First-principles data

| Crystal | Symmetry | Case | Method | Result |
|---|---|---|---|---|
| S3O4F6 | Cm, monoclinic | - | r²SCAN+D4 | calculated lowest direct bandgap 4.17 eV |
| SrCuBS3 | C2/m | - | DFT-r2SCAN | total magnetic moment per atom 0.00 Bohr magnetons per atom |
| vanadium monoxide (VO) | Pmmn, orthorhombic | compare: mixture | LDA against the same mixture | energy above the competing phase assemblage in the local-density approximation 155 meV per atom |
| Os3ReY2 | P6_3/mmc, hexagonal | - | DFT-PBE | formation energy ΔE_cp relative to the most competing phases -5 meV per atom |